Computed values

[PBEsol + Landauer transport] bcc Mo Σ5 (210)[001] symmetrical tilt grain boundary containing Ru, Mo-site substitution, solute areal density 1.13 nm⁻² (remark: the same calculation in r2SCAN missed its lab check on pure metals' clean boundaries; may not be converged): excess specific resistance relative to the clean boundary = -0.005 fΩ m², RA = 0.903 fΩ m², average reflection probability R = 53.1 %, area-normalised Landauer conductance, G/A = 0.5878 ×10¹⁵ S/m²